Simulation summary

Crystal  System  Functional  Remark  Result
unsupported 6-cation-layer Hf0.5Zr0.5O2 (100) slab cleaved from the monoclinic P21/c phase  cations ordered in alternating Hf and Zr planes, 1 H2O per surface, in-plane cell area 27 Å²  one-shot HSE06 on r2SCAN+rVV10 orbitals and geometries  this method missed its lab check; sensitive to the arrangement of H; the k-mesh can miss a band edge  ionisation energy (from the bulk band edge, mean of both faces) 7.64 eV
unsupported 8-cation-layer HfO2 (110) slab cleaved from the monoclinic P21/c phase  under -1.5% biaxial strain, clean surfaces  one-shot HSE06 on r2SCAN+rVV10 orbitals and geometries  not checked against measurements; the k-mesh can miss a band edge  ionisation energy (mean of both faces) 6.77 eV; electron affinity (mean of both faces) 1.48 eV; calculated band gap (counting any surface states) 5.3 eV
unsupported 6-cation-layer ZrO2 (001) slab cleaved from the monoclinic P21/c phase  1 added O (peroxo) per side per 27 Å² cell  HSE06 on r2SCAN+rVV10 geometries  not checked against measurements; the k-mesh can miss a band edge  ionisation energy (mean of both faces) 7.88 eV; electron affinity (mean of both faces) 2.83 eV; calculated band gap (counting any surface states) 5.1 eV